First-principles data

DFT (r2SCAN) predicts that the Mn3Fe (311) surface [P4/mmm, No. 123] has a specific surface energy of 2.18 J m⁻².

r²SCAN+U gives Mn2AlO2F3 [Pca21, No. 29] a magnetization M of 0.00 μB per atom.